First-principles data

| crystal | system | method | remark | result |
|---|---|---|---|---|
| N substituting for one Mo atom in the first layer of the Mo(110) surface | N relaxes off the site | rev-vdW-DF2 | metastable, as the impurity lies lower away from the site | height h of N above the top atoms of the bare surface 0.16 Å; N off-centering distance 1.42 Å; r(N–nearest Mo) 2.04 Å; net charge on nitrogen (Bader partitioning) -1.25 e; maximum displacement of the host atoms 0.30 Å |
| N adsorbed on Ir(111) | 1.7 N atoms/nm², most stable site | rev-vdW-DF2 | - | height h of N above the top atoms of the bare surface 1.13 Å; r(N–nearest Ir) 1.96 Å; net charge on nitrogen (Bader partitioning) -0.69 e |